First-principles data

With DFT (PBEsol), we obtain for solute Ag in host Rh (T = 750 °C, −0.5 GPa applied) (remark: positive pressure is hydrostatic tension) a barrier for the solute jump into a neighboring vacancy of 1.10 eV and an attempt frequency (ν*) of 3.59 THz.

With HSE06+D3, we obtain for defect chalcopyrite CdAl2Te4 a net magnetization of 0.00 μB per atom.

Calculations on a (130)-oriented LaScO3 surface [Imma, #74] with DFT (r2SCAN) yield an E_surf of 1.43 J m-2.

Calculations on cubic LaCoO3 (element: O, temperature: 1200, vacancies: 2) with PET-MAD, by classical dynamics (remark: an upper limit) yield a log10 of the O tracer diffusion coefficient (or its upper bound) at 1200 K with 2% O vacancies, from MD with a universal interatomic potential of -8.19 cm²/s and a base-10 logarithm of the oxygen ion conductivity (or its upper limit) at 1200 K with 2% vacancies on the oxygen sublattice from molecular dynamics using a universal machine-learning potential of -2.67 S/cm.

Calculations on monoclinic LaTaO4 with DFT (r2SCAN) yield a net magnetization of 0.00 μB per atom.

With hybrid DFT (HSE06), we obtain for Cs3As2I9 [P-3m1] a calculated E_g^dir of 1.95 eV.

With DFT (r2SCAN), we obtain for a (11-20)-oriented La3Mg3Ni2Zn surface [P-62m, #189] (non-spin-polarized) an E_surf of 0.91 J m-2.

Calculations on MnClF [Pmmn] (bands: r2scan) with DFT (r2SCAN) yield an energy width W of the d bands nearest the Fermi level of 2.65 eV, a largest hopping integral in the frontier d bands of 0.266 eV and an energy spread of the frontier d-orbital levels of 1.90 eV.

Calculations on MgGeBr4 [R-3m, #166] with rev-vdW-DF2 yield a theoretical density of 4.10 g/cm^3 and a formation energy with respect to competing phases of 4 meV/atom.

Calculations on LiPdTe [F-43m, #216] with r²SCAN+rVV10 yield a net magnetization of 0.00 μB per atom.

Calculations on CaSO4 [I-42m] with DFT (r2SCAN) yield a weighted surface energy γ̄ (Wulff shape) of 0.38 J m-2, a Wulff area ratio A_{hkl}/A_total for the dominant form of 73 %, an ECS flatness of 1, an elongation of the equilibrium crystal shape of 1.32, an ECS sphericity of 0.80 and a formation energy of a 5 nm nanoparticle of -2.327 eV atom⁻¹.

Calculations on LiMg6Zn2ScO10 [C2/m, #12] (temperature: 300) with self-consistent phonons (a learned potential corrected by r²SCAN, on DFT's structure as the potential relaxed it when warm) yield a SCPH lowest static phonon frequency of the superlattice at 300 K with an interatomic potential corrected to the r2SCAN level of 87 cm-1, a SCPH static frequency of the lowest cell-doubling phonon at 300 K with an r2SCAN-corrected MLIP of 87 cm-1, a static-limit frequency of the softest q = 0 optical phonon at 300 K from SCPH with a machine-learned force field corrected to r²SCAN of 131 cm-1, a SCPH anharmonicity parameter σ at T = 300 K with quantum nuclear motion, using an interatomic potential corrected to the r2SCAN level of 0.21, a V(300 K) from SCPH with an ML potential corrected to r²SCAN of 9.65 Å^3/atom and a F_vib(300 K, SCPH, r2SCAN-corrected MLIP) of 49.0 meV/atom.

Calculations on GaAs:Mg (42% GaP, [Mg] = 10^18 cm⁻³, growth temperature 600 °C, anion share 0.7) with VASP (PBEsol with hybrid band edges) yield a log10 of the hole concentration in cm⁻³ of 17.90, an acceptor ionisation energy of 0.0282 eV, a decimal logarithm of the compensation charge density in cm⁻³ of 16.26 and a dopant supersaturation of 0.173 eV.

Calculations on AlP with 50% GaP, doped with 10^18.35 cm⁻³ C, grown at 1000 °C with anion share 0 and 10^−1.5 bar of hydrogen, annealed at 375 °C with HSE (33% exact exchange) with charged-cell correction yield an acceptor ionisation energy of 0.0624 eV.

With DFT (r2SCAN), we obtain for SrHCl [P4/nmm, #129] a theoretical density of 3.51 g/cm^3, a formation energy with respect to competing phases of -49 meV/atom and a cohesive energy per atom of 3.63 eV atom⁻¹. In experiments on it, the density is 3.52 g/cm³ (PbFCl type).

Calculations on a (001)-oriented Rh6AsP2 surface [I4/mmm, #139] with RPBE yield a N adsorption energy (RPBE) of 0.14 eV, an O adsorption energy (RPBE) of 1.14 eV and a DFT-RPBE ΔΔE_ads(N − O) of -1.00 eV.

With r²SCAN+rVV10, we obtain for a (001)-oriented Rb2Ti2As2H surface [I4/mmm, #139] an E_surf of 0.08 J m-2.

With PBE segregation energy in McLean's isotherm, we obtain for Y-doped Al (0.17% Y, grain size d = 80 nm, Σ5(310) GBs) a residual solute content in the grains of 0.010 at%.

Calculations on a (041)-oriented ZrTe5 surface [Cmcm, #63] with DFT (PBE) yield a work function Φ of 4.69 eV.

Calculations on silicon doped with 10^19.8 boron atoms/cm³ and 10^18.4 antimony atoms/cm³ at a growth temperature of 850 °C with VASP (PBEsol) yield a log10 of the hole concentration in cm⁻³ of 19.78, a decimal logarithm of the compensation charge density in cm⁻³ of 18.01, a log10 of the solid solubility limit in atoms/cm³ of 19.60 and a dopant supersaturation of 0.0577 eV.

Calculations on the (110) surface of Ti2Rh [I4/mmm] with r²SCAN+rVV10 yield a work function Φ of 4.32 eV.

With a fit to the RPA's screening (on r²SCAN's bands), we obtain for Li2PbZrF8 [I-4, #82] a range-separation parameter μ of 1.39 Å⁻¹.

With our DFT code (r²SCAN), we obtain for AlSb:Zn (33% GaSb, [Zn] = 10^19.9 cm⁻³, growth temperature 700 °C, anion share 0.6) a log10 of the hole concentration in cm⁻³ of 19.90, an acceptor ionisation energy of 0.0259 eV, a decimal logarithm of the compensation charge density in cm⁻³ of 14.44 and a dopant supersaturation of -0.361 eV.

Calculations on ScZrN2 [R-3m, #166] with hybrid DFT (HSE06) yield a theoretical density of 5.89 g/cm^3.